Computed values

Formula	Symmetry	System	Functional	Remark	Result
Zr2Ni2GaSb	I-42d	-	MS1	doubtful: it includes the strain energy of another functional's geometry	formation energy -0.80 eV per atom
keithconnite (Pd$_{20}$Te$_{7}$)	-	-	BEEF-vdW	doubtful: it includes the strain energy of another functional's geometry	formation energy -0.27 eV per atom
orthorhombic In$_{5}$AgLa$_{6}$	Cmmm, #65	(100) face, 8.2 Å thin film	r2SCAN meta-GGA	-	work function φ 3.35 eV
LaCrS3	Pnma	(001) surface, 13.0 Å film	r2SCAN meta-GGA	-	electron affinity 4.10 eV
triclinic Zn$_{3}$CdMg$_{4}$O$_{8}$	P1, #1	$\mathrm{v_{Zn}}^{×}$ (site 2 of 3), 32-atom simulation cell	r2SCAN meta-GGA	-	avg. 1NN radial relaxation around the defect (+ outward, − inward) 0.270 angstrom; max. displacement of host atoms 0.288 angstrom
monoclinic GaIr$_{2}$	P2/m, #10	-	r2SCAN meta-GGA	-	DOS near E$_{F}$ (about ±0.4 eV) 0.520 states/eV per atom
orthorhombic PbInClI$_{2}$	Cmcm, #63	sheet, N = 2 layers	DFT-LDA	-	electron affinity 3.58 eV
hexagonal VKSe$_{2}$	P6$_{3}$/mmc, #194	(11$\bar{2}$0) face, 5.2 Å thin film	HSE06 hybrid DFT	doubtful: the cells may differ in a second way, such as a distortion that only some of them made, so their differences needn't come from the stated change	computed minimum direct energy gap 1.306 eV
trigonal Fe$_{2}$RuBa$_{3}$O$_{9}$	P$\bar{3}$m1, #164	$\mathrm{Os_{Fe}}$, substituted fraction x = 1/4	r2SCAN meta-GGA	-	DOS near E$_{F}$ (about ±0.4 eV) 0.272 states/eV per atom; maximum local spin moment 3.961 Bohr magnetons
rhombohedral TaCaN$_{2}$	R$\bar{3}$m, #166	(10$\bar{1}$0) face, 4.5 Å thin film	HSE03+SOC	-	work function φ 2.99 eV
cubic Ni$_{4}$IrTa	F$\bar{4}$3m, #216	-	MS-PBEl	-	formation energy -0.30 eV per atom
SnGe3Se2Te2	Cm	-	r2SCAN meta-GGA	-	computed bandgap energy 0.39 eV
In3GaPAs3	Cm	-	r2SCAN meta-GGA	-	computed minimum direct energy gap 0.311 eV
monoclinic AuRbSeS$_{2}$	C2/c, #15	(100) face, 9.1 Å thin film	r2SCAN meta-GGA	doubtful: the cells may differ in a second way, such as a distortion that only some of them made, so their differences needn't come from the stated change	surface energy σ 0.20 J/m2
monoclinic V$_{2}$BaO$_{6}$	P2$_{1}$/c, #14	(010) face, 7.9 Å thin film	MACE-MPA-0 (machine-learned potential)	-	surface energy σ 0.61 J/m2
monoclinic Ge$_{4}$N$_{4}$SO	Cm, #8	-	HSE06 hybrid DFT	-	average distance from O to its 2 nearest neighbors 1.756 angstrom; average distance from S to its 2 nearest neighbors 2.192 angstrom
monoclinic IrTe$_{5}$	C2/m, #12	(010) face, 8.1 Å thin film	MS1	-	DOS near E$_{F}$ (about ±0.2 eV) 0.615 states/eV per atom
AgAl2Te4	P-42m	neutral Te interstitial, 28-atom cell	HSE03	-	DOS near E$_{F}$ (about ±0.4 eV) 0.287 states/eV per atom
orthorhombic SnAgScS$_{4}$	Imma, #74	$\mathrm{Al_{Sn}}$, substituted fraction x = 1/4	r2SCAN meta-GGA	-	unit-cell edge length a 7.543 angstrom; cell length b 7.503 angstrom; unit-cell parameter c 10.77 angstrom; average of the 6 shortest interatomic distances from the doping site 2.457 angstrom; relative change in volume per atom -2.256 %
monoclinic ZrAg$_{2}$RbCsTe$_{4}$	P2, #3	$\mathrm{Bi_{Te}}$ (site 1 of 2), substituted fraction x = 1/16	DFT (PBEsol)	doubtful: the moment doesn't fit the electron count, so bands are partly filled on this k-mesh	cell spin magnetic moment 0.750 Bohr magnetons; maximum local spin moment 0.187 Bohr magnetons
tetragonal PdCs$_{2}$Cl$_{4}$	P4/mmm, #123	$\mathrm{Rb_{Cs}}$, dopant: Rb, 12.5%	HSE06 hybrid DFT	-	unit-cell edge length a 7.575 angstrom; unit-cell parameter c 4.660 angstrom; average of the 8 shortest interatomic distances from the doping site 3.482 angstrom; relative change in volume per atom -1.520 %
tetragonal ordered Rb$_{0.5}$Li$_{0.5}$Cl	P4/nmm, #129	-	r²SCAN+rVV10	-	computed widest DOS gap near the Fermi level E$_{F}$ 5.534 eV; computed HOMO-LUMO gap 5.534 eV
monoclinic GaAl$_{3}$P$_{2}$Sb$_{2}$	Pm, #6	-	r2SCAN meta-GGA	-	direction-averaged hole mass m$_{h}$ (harmonic mean) 0.253 m0; arithmetic mean of the Voigt and Reuss shear moduli 39.59 GPa; VRH-averaged elastic modulus E 99.44 GPa; alloy formation enthalpy from the Pmn21 parent compounds Ga$_{2}$PSb and Al$_{2}$PSb 17.86 meV/atom; VRH Poisson's ratio 0.256; Vickers hardness (empirical model) 5.978 GPa
cubic Ni$_{5}$AuSe$_{8}$	F$\bar{4}$3m, #216	-	r2SCAN meta-GGA	-	DOS near E$_{F}$ (about ±0.4 eV) 0.595 states/eV per atom